Simulation summary

otherwise H-covered Si(001)-2×1 with rebonded SB steps, reaction C2H2(g) → C2H2* (addition to dangling bonds; one C atom bonds to each site) at the two atoms of the upper terrace's last dimer (bare Si and bare Si), 4.73 nm² cell by RPBE//r2SCAN+rVV10 (remark: not checked against measurements; one of the step's bonds has already formed) → adsorption energy before reaction (negative if bound) -0.30 eV
a Ga vacancy with added 3 H near the interface of amorphous HfO2 on amorphous InGa3Zn2O8, 3.0 Å into the amorphous InGa3Zn2O8 from interface 1 by r2SCAN meta-GGA (remark: one site in one model; the defect moves or rebonds away from this site; includes a wider rearrangement of the stack; not checked against measurements) → binding energy (positive if bound) relative to 3 separate atoms of interstitial H 4.9 Å into the amorphous InGa3Zn2O8 (Fermi level at the VBM of amorphous InGa3Zn2O8) -0.43 eV
wurtzite GaN (P63mc), point defect Ge_N, spin magnetic moments of 2 and 3 μB in charge states +3 and +2, respectively by HISS (remark: one charge is never the lowest (negative U); the same atoms are lower as another defect; the spin is unsure; a lower electronic state was found; such values missed their lab check) → relaxation energy (charge +3, from the geometry of charge +2) 1.01 eV, relaxation energy (charge +2, from the geometry of charge +3) 2.70 eV
zinc-blende SiGe (F-43m), vanadium in an interstitial position, ordered alloy, total magnetic moment 2 μB for q = +1 and 1 μB for q = 0, metastable configuration for q = +1 by r2SCAN + one-dimensional multiphonon theory with HSE06 coupling (remark: the spin is unsure; from an extrapolated curve; near or past the s-wave limit, so it only shows fast capture; such values missed their lab check badly, and real capture can be far faster) → direct multiphonon capture cross-section at 300 K (electron capture at charge +1) 4.2e-14 cm²